DFT results

Task: estimate the GGA-PBE result for PtAgCu3 (space group R3m, no. 160).
Answer: lattice constant a 2.734 Å, lattice constant c 32.59 Å, density 11.66 g/cm³, mean distance to the nearest neighbour 2.633 Å, shortest distance from Pt to its first shell of neighbours 2.680 Å and longest distance from Pt to its first shell of neighbours 2.734 Å

Q: What does r²SCAN give for Cd3Zn5S8 (space group P3m1, no. 156) (uniaxial strain ε = +1% along [1-100])?
A: The lattice constant a is 3.944 Å, the lattice constant c is 26.01 Å, the density is 4.394 g/cm³, the mean distance to the nearest neighbour is 2.387 Å, the shortest distance from Zn to its first shell of neighbours is 2.324 Å and the longest distance from Zn to its first shell of neighbours is 2.391 Å.

Q: What does r²SCAN give for TaNbO4 (space group P21/c) (+3.6% biaxial strain in the (100) plane)?
A: The lattice constant a is 5.610 Å, the lattice constant b is 5.122 Å, the lattice constant c is 5.933 Å, the density is 7.647 g/cm³, the mean distance to the nearest neighbour is 2.051 Å and the shortest distance from Nb to its first shell of neighbours is 2.055 Å.

Q: What does GGA-PBE give for LiAu3 (space group I4/mmm) (+1.5% biaxial strain in the (001) plane)?
A: The lattice constant a is 4.068 Å, the lattice constant c is 8.228 Å, the density is 14.58 g/cm³, the mean distance to the nearest neighbour is 2.876 Å, the shortest distance from Au to its first shell of neighbours is 2.876 Å and the longest distance from Au to its first shell of neighbours is 2.893 Å.